Calculated properties

Compound & System & Functional & Remark & Isotropic ¹¹⁵In hyperfine coupling [MHz] & Principal ¹¹⁵In hyperfine value (smallest in size) [MHz] & Principal ¹¹⁵In hyperfine value (middle in size) [MHz] & Principal ¹¹⁵In hyperfine value (largest in size) [MHz] \\
\hline
low-density a-InGaZnO4 (ρ = 5.53 g/cm³) & In atom (neighbours O at 2.10, 2.13, 2.19, 2.22, 2.26 and 2.27 Å; nearest metal Zn at 3.06 Å; 4.82 Å from the defect) at an O vacancy (charge +1; the missing O was bonded to 3 In and 1 Ga; nearest metals Ga at 1.8 Å, In at 2.3 Å, In at 2.5 Å, In at 2.7 Å and Ga at 3.3 Å) & r2SCAN & not checked against measurements; a learned potential made the glass; this method's Ga and In couplings were 30 to 70% too small in two measured radicals; the isotropic part lacks core polarization; this form is never the stable one in HSE06 & 98.0 & 94.0 & 95.0 & 105 \\